Simulation summary

With rev-vdW-DF2//r2SCAN+rVV10, we obtain for the reaction MoO2Cl2 → MoO2Cl* + Cl* on clean (100)-oriented TiN surface (1.16 nm² cell) (remark: r2SCAN+rVV10 missed its lab check on barriers) an activation barrier from the adsorbed state of 0.90 eV and a transition-state energy referenced to the reactants at infinite separation of -3.25 eV.
With harmonic transition-state theory on RPBE//rev-vdW-DF2, we obtain for the reaction ZrCl* + H* → Zr* + HCl* on Si-terminated ZrSi2(021) (axes c < a < b) (remark: probably too high; no saddle, and the path may rise further) a lg(kf/s⁻¹) at 200 °C, site-normalised, unit coverages of -15.9, a lg(kf/s⁻¹) at 300 °C, site-normalised, unit coverages of -10.7 and a lg(kf/s⁻¹) at 400 °C, site-normalised, unit coverages of -7.0.